First-principles data

At the r2SCAN ΔSCF on r2SCAN+rVV10 geometries level, a surface Zn atom (bonded to 3 O, and to Cl of the adsorbate; 1.4 Å below the adsorbate-free surface's top heavy atom; one of 3 alike) beside reacted BCl3 (split into BCl (on O) and 2 × Cl (on Zn)) on hydroxylated wurtzite ZnO(0001) with a bridging OH density of 5.6 × 10¹⁴ cm⁻² (areal coverage of 0.92 per square nanometer) (remark: its lab check passed, but had no case like this; the slab has an unscreened polarization field; other products may be lower) shows a final-state contribution to the Zn 2p3/2 core-level shift relative to the substrate peak of 0.09 eV.